Simulation summary

Al(N(CH3)2)(iPr-amd) adsorbed on Al-terminated Ni2Al3(10-11), iPr-amd: N,N'-diisopropylacetamidinate / rev-vdW-DF2 / d_max(C-N) within the adsorbate 1.57 Å
Al(Me-amd)(C2H5) adsorbed on Al/Cu-terminated θ-CuAl2(101), Me-amd: N,N'-dimethylacetamidinate / rev-vdW-DF2 / d_max(C-N) within the adsorbate 1.48 Å
Zr(CH3NCH2)(N(CH3)2) adsorbed on Al-terminated D023-ZrAl3(110) / rev-vdW-DF2 / d_max(C-N) within the adsorbate 1.47 Å